DFT results

Within vdW-DF-cx, HfCoNiSi₂ (I4̄m2) is found to have a density of states within about 0.2 eV of the Fermi level of 0.749 states/eV per atom and a largest spin moment on one atom of 0.000 μB. Nb₃W₄Mo (Cmm2) was studied in DFT-PBEsol, where its density of states within about 0.2 eV of the Fermi level equals 0.629 states/eV per atom. Within DFT-PBEsol, rock-salt TiN (Fm-3m) (-2% biaxial strain in the (110) plane) is found to have a density of states within about 0.2 eV of the Fermi level of 0.388 states/eV per atom, a mean Fermi velocity of 7.472 10⁵ m/s, an energy relative to the unstrained cell of 14.90 meV/atom and a mean in-plane stress, positive in tension of -13.44 GPa. Nb₂CuAl (Pmmm) ((001) in-plane biaxial strain of +1%) was studied in DFT-r2SCAN, where its density of states within about 0.2 eV of the Fermi level equals 0.604 states/eV per atom, its mean Fermi velocity equals 3.968 10⁵ m/s, its energy relative to the unstrained cell equals 2.615 meV/atom and its mean in-plane stress, positive in tension equals 2.582 GPa. Within WC, BaSrRu₂O₆ (Amm2) is found to have a density of states within about 0.2 eV of the Fermi level of 0.623 states/eV per atom. Within LAK, barium iron tantalate (Ba₂FeTaO₆) (P4/mmm) is found to have a density of states within about 0.2 eV of the Fermi level of 0.069 states/eV per atom, a spin polarisation near the Fermi level of -45.77 % and a largest spin moment on one atom of 4.150 μB. Within vdW-DF-cx, TiFeCoNi (Pmm2) is found to have a density of states within about 0.2 eV of the Fermi level of 0.925 states/eV per atom, a mean Fermi velocity of 2.486 10⁵ m/s, a spin polarisation near the Fermi level of -54.83 % and a largest spin moment on one atom of 2.513 μB. Y₄IrCuZn₂ (R3̄m) was studied in optB88-vdW, where its density of states within about 0.2 eV of the Fermi level equals 0.568 states/eV per atom.